Computed values

At the r2SCAN+rVV10 level, one Cu atom on an unsupported 1H-MoS$_{2}$ monolayer in which a single Mo is replaced with Nb (where the atom settles on the sheet) shows a Bader charge of Cu of 0.57 e, a Hirshfeld moment of Cu of 0.00 μB, a net spin moment of 0 μB, a shortest Cu-S distance of 2.21 Å and a shortest Cu-Nb distance of 2.67 Å.
According to r2SCAN on r2SCAN+rVV10 geometries, a Ga atom (bonded to 3 N) of gaseous tris(dimethylamido)gallium (Ga(NMe2)3) (isolated molecule) has a Bader charge of Ga (ground state) of 1.59 e and a Bader charge of Ga (with the core hole, counting its charge) of 1.86 e.
According to a collision-limit estimate on ωB97M(2)//PBE0-D3(BJ), the gas-phase reaction [GaEt]2 → 2 GaEt (remark: not checked against measurements; at the collision or kT/h limit) has a log10 of an upper bound on the high-pressure rate constant in s⁻¹ (200 °C) of 13.0, a log10 of an upper bound on the high-pressure rate constant in s⁻¹ (300 °C) of 13.1 and a log10 of an upper bound on the high-pressure rate constant in s⁻¹ (400 °C) of 13.1.
At the r2SCAN+rVV10 level, pseudomorphic Fe/Mo(100) shows a biaxial misfit strain (positive if stretched) (against its own bcc (100)) of 10.1 %.
According to rev-vdW-DF2, Mo(cyclo[CCHCHCHCHCH])(C6H6) adsorbed on Mo(110) precovered with 11.4 O per nm² (slab area 1.75 × 10⁻¹⁴ cm² per cell) (remark: this method missed its lab check on clean surfaces; the layer rearranges into a higher form than its reference, and a lower one may exist; the layer has a lower arrangement that the search missed) has a formation energy (against Mo(s), CH4(g) and H2(g)) of 11.38 eV.
According to PBEsol + Boltzmann transport with a constant relaxation time, NbNiTe$_{5}$ (#63) (structure optimized with r2SCAN, axes chosen so that c > b > a) (remark: the same calculation in r2SCAN missed its lab check on Hall coefficients for a constant mean free path; without dispersion, so weakly bound layers or chains may lie too far apart; a component's sign depends on the scattering that is assumed; so anisotropic that a polycrystal's value can lie far from the mean) has an ordinary weak-field Hall coefficient at 295 K (negative if electron-like) (field along a) of -26.7 ×10⁻¹⁰ m³/C, an ordinary weak-field Hall coefficient at 295 K (negative if electron-like) (field along b) of 4.52 ×10⁻¹⁰ m³/C, an ordinary weak-field Hall coefficient at 295 K (negative if electron-like) (field along c) of -1.41 ×10⁻¹⁰ m³/C and an ordinary weak-field Hall coefficient at 295 K (negative if electron-like) (averaged over directions) of -7.85 ×10⁻¹⁰ m³/C.
According to RPBE, sigma-5 (210)[001] symmetric tilt grain boundary in fcc Ag with Ni impurity (Γ = 1/0.75 atoms/nm²) (remark: only its sign in r2SCAN was checked against measurements) has a Rice-Wang change in the work of separation per solute atom (negative if embrittling) (solute left where the cleavage finds it) of 0.68 eV.
According to r2SCAN + Boltzmann transport with a constant mean free path, LuCu2Si2 (I4/mmm) (r2SCAN structure) (remark: not checked against measurements) has a transverse orbital magnetoresistance Δρ/ρ (averaged over three axes, with field times mean free path at 100 T nm) of 0.56 %, a transverse orbital magnetoresistance Δρ/ρ (averaged over three axes, with field times mean free path at 1000 T nm) of 19 %, a longitudinal orbital magnetoresistance Δρ/ρ (averaged over three axes, with field times mean free path at 100 T nm) of 0.29 % and a longitudinal orbital magnetoresistance Δρ/ρ (averaged over three axes, with field times mean free path at 1000 T nm) of 10 %.
At the transition-state theory on optB88-vdW//r2SCAN+rVV10 level, the reaction HfCl4 → HfCl3* + Cl* at a full inhibitor layer of ethanethiol (bound by EtSH → C2H5S* + ½ H2; 6.1 per nm²), less one molecule per cell, on bare W(110) slab (1.48 nm² periodic slab, gas held at 10 Pa) (remark: not checked against measurements; from a constrained structure, not a true saddle; the product can fall back, so it assumes a further step that takes 1 s; the top may be a constrained point on the way into the layer; with estimated vibrations) shows a log10 of the net rate per site in s⁻¹, ignoring competing reactions (150 °C) of -1.0, a log10 of the net rate per site in s⁻¹, ignoring competing reactions (250 °C) of -3.5 and a log10 of the net rate per site in s⁻¹, ignoring competing reactions (350 °C) of -5.1.
According to r2SCAN, an H atom (neighbours Ga at 1.63 Å (which has 4 O), Ga at 1.95 Å (4 O); nearest O at 2.38 and 2.40 Å) at an O vacancy holding two H (charge +2; as one H on metal and a hydroxyl; the missing O was bonded to 3 Ga; nearest metals Ga at 1.8 Å, Ga at 1.9 Å, Ga at 2.2 Å, Ga at 2.8 Å and Ga at 2.9 Å) in amorphous Ga$_{2}$O$_{3}$ (remark: such values missed their lab check, which had only other elements; a learned potential made the glass) has a quadrupole coupling C_Q of ²H of 0.058 MHz and a field-gradient asymmetry η of 0.54.
At the PBEsol on r2SCAN+rVV10 geometries level, Hf substituting for Zr at the 180° domain wall on (100) in ferroelectric orthorhombic (Pca2_1) ZrO$_{2}$ (no sign change of the tetragonal X$_{2}$⁻ mode, polar layers in register, net charge 0, defect at fractional position (0, 0, 0) of the nonpolar parent, wall area 51 Å² per defect, wall migration by the shift-inside path (O stays in its cation tetrahedron)) (remark: not checked against measurements; depends on the cell's width) shows a barrier for the same area of wall without the defect of 0.198 eV.
At the RPBE//rev-vdW-DF2 level, CH$_{3}$ on the mixed cobalt/silicon-terminated CoSi$_{2}$ (110) surface (remark: the same calculation in rev-vdW-DF2 missed its lab check on binding energies) shows a harmonic free energy of adsorption at 10 Pa (200 °C) of -0.56 eV, a harmonic free energy of adsorption at 10 Pa (300 °C) of -0.32 eV and a harmonic free energy of adsorption at 10 Pa (400 °C) of -0.08 eV.